Crystal, System, Method, Remark, Arrhenius Ea of the forward reaction at 250 °C [eV], log10(kf/s⁻¹) at 250 °C, log10(k_−1/s⁻¹) for the reverse step at 250 °C
aminated m-HfO2(001) with 3.8 bridging NH2/nm² and 3.8 bridging OH/nm², "reaction C4H9S* + H* → BuSH at a full inhibitor layer of butanethiol (bound by BuSH + NH2* → C4H9S* + NH3; 3.8 per nm²), in-plane cell area 1.06 nm²", transition-state theory on ωB97M-V//r2SCAN+rVV10, r2SCAN+rVV10 missed its lab check on layers' densities and losses; a lower path may exist; the slab has a lower form, 1.17, 2.4, 6.7